DFT results

According to r²SCAN, an O atom (bonded to 1 In and 3 Zn; 2.70 Å from the defect) at an O vacancy holding two H (charge +2; as one H on metal and a hydroxyl; the missing O was bonded to 2 In, 1 Ga and 1 Zn; nearest metals Ga at 2.0 Å, In at 2.2 Å, Zn at 2.5 Å, In at 2.5 Å and Zn at 3.2 Å) in am-InGaZnO$_{4}$ (remark: not checked against measurements; a learned potential made the glass; without the cell's charged background, about 0.2 eV higher per unit of positive charge; with the core hole its sign may differ) has an initial-state O 1s binding energy relative to the average for oxygen in the defect-free film of 0.26 eV and a defect-induced initial-state shift in the O 1s binding energy of the same atom of 0.31 eV.